{"compound": "Al3MgGe", "space_group": "P4/nmm", "method": "r2SCAN, for the best-conducting or the mean polarisation", "energy of the lowest plasmon for the best-conducting or the mean polarisation [eV]": 15.74}
{"compound": "Ru2LuSi2", "space_group": "I4/mmm", "method": "r2SCAN, for the best-conducting or the mean polarisation", "remark": "above a zero of ε1 at 2.56 eV that is too damped to count", "energy of the lowest plasmon for the best-conducting or the mean polarisation [eV]": 18.46}
{"compound": "ullmannite nickel antimony sulfide", "method": "r2SCAN, for the best-conducting or the mean polarisation", "energy of the lowest plasmon for the best-conducting or the mean polarisation [eV]": 6.17}
{"compound": "ZnPtSr", "space_group": "Pnma", "method": "r2SCAN+rVV10, for the best-conducting or the mean polarisation", "remark": "above a zero of ε1 at 1.76 eV that is too damped to count", "energy of the lowest plasmon for the best-conducting or the mean polarisation [eV]": 6.90}